formula & symmetry & case & method & result & experiment \\
\hline
TiNb$_2$C$_3$ & C2/m & (131) surface & r2SCAN & E$_{vac}$ − E$_F$ 3.62 eV & - \\
La4Ga2O9 & P21/c & - & r2SCAN+rVV10 & ρ$_{calc}$ 5.74 g/cm³; energy relative to competing phases 17 meV per atom; energy of cohesion 6.50 eV atom⁻¹ & - \\
Sc$_2$GeSe & I4$_1$/amd & - & r2SCAN & cell volume per atom 20.8 Å^3/atom & - \\
C54 TiSi$_2$ & Fddd & isolated Sn solute atom & r2SCAN & enthalpy of solution of Sn substituting for Si 1.41 eV; solution energy of Sn on the Si site at saturation 1.41 eV; volume change per Sn atom substituting for Si 10.4 Å³; Sn–vacancy binding energy for Sn on the Si site 0.74 eV & - \\
Sr$_5$Nb$_4$O$_{15}$ & P$\bar{3}$m1 & - & r2SCAN+rVV10 & ρ$_{calc}$ 5.51 g/cm³; energy relative to competing phases 15 meV per atom; energy of cohesion 6.58 eV atom⁻¹ & Sr5Nb4O15 (phase not stated): density = 5.49 g/cm³ (from XRD lattice parameters) \\
La$_2$Si$_3$O$_9$ & P6$_3$/m & - & DD-r2SCANH with spin-orbit coupling & DD-r2SCANH minimum direct gap minus fundamental gap 0.24 eV & - \\
Ca7GeRu16O48 & P31m & - & r2SCAN & ΔE$_f$ -1.58 eV atom⁻¹ & - \\
PrTi$_6$As$_7$O$_{24}$ & P1 & (100) surface & r2SCAN & surface energy per unit area 0.75 J m⁻² & - \\